## Ni6GaAl5 in Cmmm, #65
DFT-r2SCAN results
density of states within about 0.4 eV of the Fermi level: 0.435 states/eV per atom

## Cs2RbAsF6 in Fm-3m, -1.2% biaxial strain in the (110) plane
MACE-MPA-0 (machine-learned potential) results
volume: 21.8 Å³ per atom

## Cr3AgO8 in C2/m, #12
DFT-PBEsol results
median energy of the optical transitions: 2.572 eV

## CoRuAl in I4mm, #107
DFT-PBEsol results
lowest optical phonon at the zone centre (negative if imaginary): 227.2 cm⁻¹

## ZrTeHI in R3m, #160
HSE06+D3(BJ) results
electron effective mass: 0.52 electron masses

## Ni2Cu4Al in C2/m
DFT-r2SCAN results
remark: doubtful: it includes the strain energy of another functional's geometry
formation energy: -0.13 eV per atom

## MoTaS4 in P-6m2, #187
revTPSS results
density of states within about 0.2 eV of the Fermi level: 0.398 states/eV per atom

## ZrNi4Sb in F-43m, #216, +1.2% biaxial strain in the (001) plane
DFT-PBEsol results
density: 9.181 g/cm³
mean distance to the nearest neighbour: 2.542 Å
shortest distance from Sb to its first shell of neighbours: 2.805 Å
longest distance from Sb to its first shell of neighbours: 2.974 Å
strain normal to the (001) plane: -1.551 %